Compound; Space group; Case; Functional; Remark; Result
tetragonal Au1 Co3 N1; P-4m2, no. 115; -; MGGAC; "not the ground state; doubtful: the average over energy may be far from the value at the Fermi level itself, and can even change the other way"; density of states within about 0.4 eV of the Fermi level 0.903 states/eV per atom
trigonal S8 Ta1 W1 Zr2; P3m1, no. 156; -; r2SCAN+D3(BJ); -; "density of states within about 0.4 eV of the Fermi level 0.316 states/eV per atom; shear modulus (Hill average) 25.51 GPa; Young's modulus (Hill average) 65.39 GPa; elastic constant C11 178.5 GPa; elastic constant C12 65.77 GPa; elastic constant C13 7.51 GPa"
monoclinic S1 Sc6 Sn1 Te4; C2/m, no. 12; -; DFT (LDA); -; density of states within about 0.4 eV of the Fermi level 0.566 states/eV per atom
orthorhombic Ge5 Ni4 V2; Ibam, no. 72; under uniaxial strain of +2% in the [100] direction, other dimensions fixed; DFT-PBEsol; -; "density of states within about 0.4 eV of the Fermi level 0.714 states/eV per atom; energy relative to the unstrained cell 4.119 meV/atom; uniaxial stress, positive in tension 4.785 GPa"